Simulation summary

β-Si3N4(0001) with 6.0 NH2 and 6.0 NH per nm², etch step (*N)2Si(OH)2 + HF(g) → (*N)SiF(OH)2 + *NH (HF breaking the Si-N back bond; once the site has reacted with 1 H2O; the site also has a dative bond to *NH2), 1.50 nm² cell
functional: r2SCAN+rVV10
remark: includes the relief of any strain from the step before; other bonds change too
length of the new Si-F bond in the product: 1.61 Å
length of the new N-H bond in the product: 1.01 Å